When CdGa₄As₄S [R3m, No. 160] is calculated with derived from AMSET without the carriers' screening of phonons (r2SCAN's bands fitted to HSE06's, with spin-orbit coupling), and from the phonons' Boltzmann equation (r2SCAN+rVV10), the figure of merit zT at 600 K and optimal hole doping, with κl scaled from its 300 K value is 0.091. When Dy₂MnPdO₆ [P2₁/c, No. 14] (temperature: 300) is calculated with Boltzmann equation in PET-OMat, on a structure that the potential relaxed and DFT didn't, the average phonon linewidth-to-frequency ratio at 300 K from the Boltzmann transport equation with a machine-learned interatomic potential is 3.90 %, the relative coherence contribution to the lattice thermal conductivity at 300 K (BTE, machine-learned potential) is 20.00 %, the relative contribution of four-phonon processes to the scattering of heat-carrying modes at 300 K, from the Boltzmann transport equation with a machine-learned potential is 15.0 % and the phonon mean free path at 50% cumulative lattice thermal conductivity at 300 K (BTE, machine-learning potential) is 21.6 nm. We ran DFT (r2SCAN) on Li₃Pd₂Ga₃ [R3m, No. 160] and found that its net magnetic moment μ is 0.00 μB per atom. When Zr4RhAg [P4/mmm] is calculated with DFT (r2SCAN), the spin polarization of the current (negative for minority spin) is 0.00 %, the ħω_p (minimum over directions) is 2.59 eV, the largest principal value of the plasma frequency tensor is 3.97 eV, the resistivity × mean free path (ρλ) is 16.8 10⁻¹⁶ Ω m², the best-axis ρλ product is 13.5 10⁻¹⁶ Ω m² and the resistivity–mean free path product along the least favorable axis is 32.6 10⁻¹⁶ Ω m². When Li₂In₅ [P4/mbm, No. 127] is calculated with DFT (r2SCAN), the mass density is 6.11 g/cc, the energy above the convex hull of competing phases is 24 meV/atom, the cohesive energy of the solid is 2.37 eV atom⁻¹ and the electronic DOS g(EF) is 0.36 per eV per atom. We ran hybrid DFT (HSE06) on Li₇NbO₆ [P1, No. 1] and found that its ε∞ is 3.27, its frequency of the lowest Γ-point optical mode is 161 cm⁻¹ and its max. Gamma-point phonon frequency (incl. LO/TO splitting) is 821 cm⁻¹. We ran HSE06 with spin-orbit coupling on K₂NiP₂ [Cmcm, No. 63] (plane: (0 0 1), donors: 5, acceptors: 5, bias: 0.3, permittivity: 3.2) and found that its theoretical Eg^dir − Eg is 0.01 eV and its n-region electron density-of-states mass mde is 4.46 m0. When Sm₄RhTl [F-43m, No. 216] is calculated with DFT (r2SCAN) (remark: 4f moments left out), the net magnetic moment μ is 0.00 μB per atom. When a (101)-oriented surface of Hf₃PtN [Pnma, No. 62] is calculated with DFT (r2SCAN), the surface energy σ is 2.20 J m⁻². We ran r2SCAN+rVV10 on Ag₂GaTe₃ [Cc, No. 9] and found that its formation energy per atom is -0.17 eV atom⁻¹. When Er₂GeO₅ [P2₁/c, No. 14] is calculated with DFT (r2SCAN), the phononic thermal conductivity κph parallel to the crystallographic a axis at 300 K from the BTE at the r2SCAN level is 3.03 W/mK, the κL along b at 300 K (r2SCAN, phonon BTE) is 4.54 W/mK, the lattice thermal conductivity along the c axis at 300 K (BTE, r2SCAN) is 3.95 W/mK, the cutoff MFP giving half of the total lattice thermal conductivity at 300 K by the BTE with the r2SCAN meta-GGA is 52.9 nm, the average LTC at 300 K excluding isotope scattering, from r2SCAN Boltzmann transport calculations is 3.85 W/mK and the Γ_4ph/Γ_total of heat-carrying phonons at 300 K (r2SCAN, BTE) is 7.3 %. We ran r2SCAN+rVV10 on TlAsO2 [Pca21] and found that its mass density is 7.04 g/cc, its energy above the convex hull of competing phases is -12 meV/atom and its cohesive energy of the solid is 3.95 eV atom⁻¹. We ran DFT (r2SCAN) on a (001)-oriented surface of Ti₈ON₃ [Cmmm, No. 65] and found that its surface energy σ is 2.58 J m⁻². When dimorphite (As₄S₃) is calculated with r2SCAN+rVV10, the theoretical Eg is 2.22 eV. We ran hybrid DFT (HSE06) on BaSrCoN₂ [C2/m, No. 12] (temperature: 300) (remark: without scattering by spins) and found that its maximum directional lattice thermal conductivity κ_lat at T = 300 K (BTE with HSE06 force constants) is 1.84 W/mK, its average isotopically pure lattice thermal conductivity at 300 K (BTE, HSE06) is 1.52 W/mK, its lattice contribution to the a-axis thermal conductivity at 300 K (HSE06 + BTE) is 1.41 W/mK, its lattice thermal conductivity along the b axis at 300 K from the Boltzmann transport equation with HSE06 is 1.47 W/mK and its HSE06 lattice thermal conductivity κ_lat in the c direction at 300 K from the phonon Boltzmann equation is 1.32 W/mK. When a (111)-oriented surface of Zr₄CuP [P4/mcc, No. 124] is calculated with DFT (r2SCAN), the E_vac − EF is 3.68 eV. We ran DFT (r2SCAN) on a (10-1)-oriented surface of Al₂Te₂O₅(TeO₃)₂ [P1, No. 1] (remark: perhaps lowered by a distortion) and found that its surface energy σ is 0.55 J m⁻². We ran HSE06, of the electrons alone, at long wavelengths on Ba₂LaTaO₆ [C2/m, No. 12] and found that its n is 2.020 and its birefringence is 0.016. When Bi3Te4 [R-3m] is calculated with anisotropic Eliashberg theory in PBEsol, the superconducting critical temperature Tc (anisotropic Migdal–Eliashberg) is 1.6 K. We ran DFT (r2SCAN) on Cs2SiS3 [C2/m] and found that its volume per atom is 33.8 Å³ per atom. When thortveitite-type Ca₂As₂O₇ is calculated with hybrid DFT (HSE06), the volume per atom is 14.5 Å³ per atom. We ran r2SCAN+U on VMo2O6 [P42/mnm] and found that its mass density is 5.70 g/cc, its energy above the convex hull of competing phases is 14 meV/atom and its electronic DOS g(EF) is 0.20 per eV per atom. We ran r2SCAN, from the Fermi surface on Nb₂Ga₃ [P4/m, No. 83] and found that its mean free-carrier plasma frequency ωpl is 3.24 eV. When monoclinic NbTe2 [C2/m] is calculated with r2SCAN+rVV10, the net magnetic moment μ is 0.00 μB per atom.